{"compound": "monoclinic Tl2ScLaSe4", "space_group": "P2/m", "system": "Zn-on-Tl substitution (site 2 of 2), 1-in-8 replacement", "method": "r2SCAN meta-GGA", "theoretical widest gap near the Fermi level [eV]": 0.622, "theoretical gap between filled and empty levels [eV]": 0.466}